Within DFT (PBE), Hf3ZrTiN5 [Imm2, #44] is found to have a formation enthalpy of -1.74 eV atom⁻¹.